Calculations on surface decomposition of Ru(OH)* to Ru* + OH* over Ru(10-11) with rev-vdW-DF2 (remark: this method missed its lab check) yield an activation barrier from the adsorbed reactant of 0.77 eV.
Calculations on Rh(C2H4)Cl2* dissociation into RhCl2* and C2H4* on Rh(111) with RPBE//rev-vdW-DF2 yield an activation barrier from the adsorbed reactant of 0.61 eV.